Calculated properties

With r²SCAN+rVV10, we obtain for Ba3As2O8 (0001) with a Cu2O (111) overlayer a work per unit area to separate the interface into two free surfaces of 0.850 J/m2, a minimum atom–atom distance between film and substrate of 1.96 Å and an interfacial dipole energy of 3.06 eV. With r²SCAN+rVV10, we obtain for Fm-3m Ni(100) on Pnma MoO3(100) (remark: this method failed a lab check: work of separation) a work per unit area to separate the interface into two free surfaces of 1.53 J/m2. Calculations on Sm2O2Se (01-11) with a Na2Se (110) overlayer with r²SCAN+rVV10 yield a work per unit area to separate the interface into two free surfaces of 0.521 J/m2, a minimum atom–atom distance between film and substrate of 2.31 Å and an interfacial dipole energy of -0.396 eV. With r²SCAN+rVV10, we obtain for P-3m1 TiSe2(0001) on I-42m Ag2ZnSnS4(110) (remark: this method failed a lab check: work of separation) a work per unit area to separate the interface into two free surfaces of 0.236 J/m2. With r²SCAN+rVV10, we obtain for LiRhO2 (10-14) with a LaOS (110) overlayer a work per unit area to separate the interface into two free surfaces of 1.33 J/m2, a minimum atom–atom distance between film and substrate of 2.22 Å and an interfacial dipole energy of -0.683 eV. With r²SCAN+rVV10, we obtain for GaP (111)A with a hexagonal Si3N4 (0001) overlayer, coincidence cell 2 a work per unit area to separate the interface into two free surfaces of 2.25 J/m2, a minimum atom–atom distance between film and substrate of 1.91 Å and an interfacial dipole energy of 1.53 eV. Calculations on Ni3C (10-14) with a hexagonal NbN (10-11) overlayer with r²SCAN+rVV10 yield a work per unit area to separate the interface into two free surfaces of 4.69 J/m2, a minimum atom–atom distance between film and substrate of 1.92 Å and a contact potential difference Φ(NbN) − Φ(Ni3C) of -0.897 eV. With r²SCAN+rVV10, we obtain for P63/mmc Co(0001) on Fd-3m Si(111) (remark: this method failed a lab check: work of separation) a work per unit area to separate the interface into two free surfaces of 3.50 J/m2. With r²SCAN+rVV10, we obtain for Ta2O5 (110) with a MoO3 (100) overlayer a work per unit area to separate the interface into two free surfaces of 0.389 J/m2, a minimum atom–atom distance between film and substrate of 2.21 Å and an interfacial dipole energy of -0.260 eV. With r²SCAN+rVV10, we obtain for GdTaO4 (010) with a TiO2 (100) (P42/mnm) overlayer a work per unit area to separate the interface into two free surfaces of 1.39 J/m2, a minimum atom–atom distance between film and substrate of 1.97 Å and an interfacial dipole energy of 0.270 eV. With r²SCAN+rVV10, we obtain for Al (100) with a NbC (100) overlayer a work per unit area to separate the interface into two free surfaces of 1.63 J/m2, a minimum atom–atom distance between film and substrate of 2.23 Å and a contact potential difference Φ(NbC) − Φ(Al) of -0.644 eV. Calculations on Ba3V2O8 (01-12) with a KMgF3 (100) overlayer, coincidence cell 2 with r²SCAN+rVV10 yield a work per unit area to separate the interface into two free surfaces of 0.681 J/m2, a minimum atom–atom distance between film and substrate of 2.02 Å and an interfacial dipole energy of 1.09 eV. Calculations on AlGaN2 (010) [wurtzite (10-10)] with a TiSi (210) overlayer with r²SCAN+rVV10 (remark: this method failed a lab check: work of separation) yield a work per unit area to separate the interface into two free surfaces of 2.11 J/m2. Calculations on monoclinic HfZrO4 (001) [ferroelectric hafnia (100)] with a LiCl (100) overlayer with r²SCAN+rVV10 yield a work per unit area to separate the interface into two free surfaces of 1.13 J/m2, a minimum atom–atom distance between film and substrate of 1.87 Å and an interfacial dipole energy of -1.01 eV. With r²SCAN+rVV10, we obtain for Fe (110) on a KTaO3 (110) (cubic perovskite type) substrate (remark: this method failed a lab check: a work of adhesion's change between two substrates) a reversible work per unit area to separate the interface into two free surfaces of 1.56 J/m2, a W_ad (capped at 2γ_metal) of 1.56 J/m2 and an equilibrium wetting angle θ_eq of 117 °. With r²SCAN+rVV10, we obtain for tetragonal HfO2 (101) with a V2MoO8 (010) overlayer a work per unit area to separate the interface into two free surfaces of 1.57 J/m2, a minimum atom–atom distance between film and substrate of 1.83 Å and an interfacial dipole energy of 0.607 eV.